According to r2SCAN meta-GGA, nickel monosilicide (space group No. 62) (MnP-type structure, axes b < a < c, in biaxial tension in (001), equal strains in the plane, free along its normal) has a relative volume change at 10% biaxial strain of 6.0 %, a relative volume change at 11.2% biaxial strain of 6.0 %, a relative volume change at 11.7% biaxial strain of 6.2 %, a relative volume change at 12% biaxial strain of 6.3 %, a relative volume change at 12.5% biaxial strain of 6.6 % and a relative volume change at 13% biaxial strain of 6.9 %.
According to r2SCAN meta-GGA, indium monophosphide (space group No. 216) (in shear on (110) along [001], other stresses relaxed) has a shear-induced dilatation at 1.4% shear strain of 0.0 %, a shear-induced dilatation at 3.5% shear strain of 0.0 %, a shear-induced dilatation at 7% shear strain of -0.1 %, a shear-induced dilatation at 10.5% shear strain of -0.1 %, a shear-induced dilatation at 14% shear strain of -0.2 % and a shear-induced dilatation at 17.5% shear strain of -0.3 %.
According to r2SCAN meta-GGA, carbon (space group No. 227) (under a constant hydrostatic pressure of 4 GPa, in tension along [100], other stresses relaxed, stress and strain counted from the hydrostatic state) (remark: past the first instability in r2SCAN) has a volume change at 32.5% tensile strain of 36.8 %, a volume change at 35% tensile strain of 40.6 %, a volume change at 37.5% tensile strain of 44.5 %, a volume change at 40% tensile strain of 48.7 % and a volume change at 42.5% tensile strain of 52.4 %.
According to r2SCAN meta-GGA, Si (space group Fd-3m) (under a constant hydrostatic pressure of 4 GPa, in tension along [100], other stresses relaxed, stress and strain counted from the hydrostatic state) has a volume change at 15% tensile strain of 7.5 %, a volume change at 17.5% tensile strain of 8.9 %, a volume change at 20% tensile strain of 10.4 %, a volume change at 22.5% tensile strain of 11.8 %, a volume change at 25% tensile strain of 12.0 % and a volume change at 27.5% tensile strain of 11.1 %.
At the r2SCAN meta-GGA level, elemental rhodium (space group No. 225) (in tension along [100], other stresses relaxed) (remark: run without spin, though a magnetic state lies lower at the highest stress; past the first instability in r2SCAN) shows a volume change at 27.5% tensile strain of 12.9 %, a volume change at 30% tensile strain of 14.3 %, a volume change at 32.5% tensile strain of 15.7 %, a volume change at 35% tensile strain of 17.2 % and a volume change at 37.5% tensile strain of 18.7 %.
At the r2SCAN meta-GGA level, gallium mononitride (space group No. 186) (wurtzite structure, under a constant hydrostatic pressure of 4 GPa, in tension along [2-1-10], other stresses relaxed, stress and strain counted from the hydrostatic state) shows a volume change at 26.2% tensile strain of 3.6 %.